Calculated properties

[DFT-r2SCAN] YScGe2 [Amm2]: root-mean-square Fermi velocity = 5.05 10⁵ m/s, ratio of the highest to the lowest plasma frequency = 2.70
[r²SCAN, of the electrons alone, at long wavelengths] ZrOF2·3H2O [#63]: birefringence = 0.288, refractive index = 1.622
[DFT-r2SCAN] TiBeSi [#194]: resistivity at 300 K of a square wire 8 nm wide in r2SCAN = 29.0 μΩ cm
[a learned potential, on a structure that the potential relaxed and DFT didn't] Sr2MgMoN4 [#62]: volume by a learned potential, on a structure that it relaxed and DFT didn't = 15.06 Å³ per atom, formation energy by a learned potential, on a structure that it relaxed and DFT didn't = -0.964 eV per atom, energy above rivals by a learned potential, on a structure that it relaxed and DFT didn't = -28 meV per atom
[DFT-r2SCAN] Bi2ThO4Te [#123]: density = 9.55 g/cm³, energy above competing phases = 28 meV/atom, cohesive energy = 5.16 eV/atom, states at Fermi level = 0.00 per eV per atom
[DFT-r2SCAN] TcOsAl2 [#123]: resistivity at 300 K of a square wire 8 nm wide in r2SCAN = 26.5 μΩ cm
[DFT-r2SCAN] LiIn3 [#139]: width of the hyperbolic range of photon energy = 0.00 eV, lightness L* = 94, least plasma energy over polarisations = 5.96 eV
[HSE06, on the structure from r²SCAN, of the electrons alone, at long wavelengths] RbAu3Se2 [#164]: refractive index in HSE06 = 2.338, birefringence in HSE06 = 0.324